First-principles data

At the r2SCAN level, neon at an interstitial site in orthorhombic PdGe (remark: with the framework broken) shows an Eb of one added Ne atom of -4.32 eV.

At the r2SCAN level, neon at an interstitial site in Cu₇Si (Fm3̄m) (remark: with the framework broken) shows an Eb of one added Ne atom of -6.37 eV.

At the r2SCAN level, interstitial Ne in HfO2 (Pca21) shows an Eb of one added Ne atom of -3.47 eV, a change in cell volume induced by one extra neon atom of 8.3 Å³ and a change in total magnetization of the cell upon insertion of one Ne atom of 0.00 Bohr magnetons.

According to r2SCAN, neon at an interstitial site in Mn₃Sn₂Ge (P6/mmm) has an Eb of one added Ne atom of -1.41 eV, a change in cell volume induced by one extra neon atom of 7.0 Å³ and a change in total magnetization of the cell upon insertion of one Ne atom of 0.81 Bohr magnetons.

At the r2SCAN level, neon at an interstitial site in Cu₄Si (I4/m) (remark: with the framework broken) shows an Eb of one added Ne atom of -5.40 eV.

At the r2SCAN+rVV10 level, interstitial Ne in HgBiAs (P3m1) (remark: with the framework broken) shows an Eb of one added Ne atom of -0.98 eV.

According to r2SCAN, interstitial Ne in Cr5N6 (P63/mcm) has an Eb of one added Ne atom of -3.19 eV, a change in cell volume induced by one extra neon atom of 7.5 Å³ and a change in total magnetization of the cell upon insertion of one Ne atom of 0.00 Bohr magnetons.

According to r2SCAN, interstitial Ne in V3GaC2 (P63/mmc) has an Eb of one added Ne atom of -5.83 eV, a change in cell volume induced by one extra neon atom of 15.2 Å³ and a change in total magnetization of the cell upon insertion of one Ne atom of 0.00 Bohr magnetons.

At the r2SCAN level, neon at an interstitial site in Y₃Ni₁₉B₁₀ (C2/m) shows an Eb of one added Ne atom of -4.21 eV, a change in cell volume induced by one extra neon atom of 10.0 Å³ and a change in total magnetization of the cell upon insertion of one Ne atom of 0.00 Bohr magnetons.

At the r2SCAN level, neon at an interstitial site in YTa₃N₆ (P2₁/m) (remark: with the framework broken) shows an Eb of one added Ne atom of -4.52 eV.

According to r2SCAN, neon at an interstitial site in ordered Hf₂.₅Zr₀.₅C₂ (C2/m) has an Eb of one added Ne atom of -4.22 eV, a change in cell volume induced by one extra neon atom of 8.9 Å³ and a change in total magnetization of the cell upon insertion of one Ne atom of 0.00 Bohr magnetons.

At the r2SCAN level, neon at an interstitial site in BiInO₄ (Cmmm) shows an Eb of one added Ne atom of -2.16 eV, a change in cell volume induced by one extra neon atom of 5.7 Å³ and a change in total magnetization of the cell upon insertion of one Ne atom of 0.00 Bohr magnetons.

According to r2SCAN+rVV10, neon at an interstitial site in Y₃As₂Te (P3̄m1) has an Eb of one added Ne atom of -2.61 eV, a change in cell volume induced by one extra neon atom of 15.6 Å³ and a change in total magnetization of the cell upon insertion of one Ne atom of 0.00 Bohr magnetons.

According to r2SCAN, neon at an interstitial site in CrB-type YSi (Cmcm) has an Eb of one added Ne atom of -2.98 eV, a change in cell volume induced by one extra neon atom of 12.3 Å³ and a change in total magnetization of the cell upon insertion of one Ne atom of 0.00 Bohr magnetons.

According to r2SCAN, interstitial Ne in Pd2Te (Pnma) (remark: with the framework broken) has an Eb of one added Ne atom of -1.41 eV.

According to r2SCAN, neon at an interstitial site in ZrNbC₂ (R3̄m) has an Eb of one added Ne atom of -8.42 eV, a change in cell volume induced by one extra neon atom of 13.7 Å³ and a change in total magnetization of the cell upon insertion of one Ne atom of 0.00 Bohr magnetons.

According to r2SCAN, neon at an interstitial site in ordered Hf₀.₂₅Ti₀.₇₅N (Pm3̄m) (remark: with the framework broken) has an Eb of one added Ne atom of -7.64 eV.

According to r2SCAN, interstitial Ne in α-MgPd3 (I4/mmm) (remark: with the framework broken) has an Eb of one added Ne atom of -4.68 eV.

At the r2SCAN level, neon at an interstitial site in HfZr₅N₃ (Cmmm) shows an Eb of one added Ne atom of -4.79 eV, a change in cell volume induced by one extra neon atom of 6.2 Å³ and a change in total magnetization of the cell upon insertion of one Ne atom of 0.00 Bohr magnetons.

According to r2SCAN, neon at an interstitial site in HgZn₂O₃ (Fdd2) (remark: with the framework broken) has an Eb of one added Ne atom of -2.26 eV.

At the r2SCAN level, neon at an interstitial site in ScFeB₄ (Pbam) shows an Eb of one added Ne atom of -7.23 eV, a change in cell volume induced by one extra neon atom of 16.1 Å³ and a change in total magnetization of the cell upon insertion of one Ne atom of 4.02 Bohr magnetons.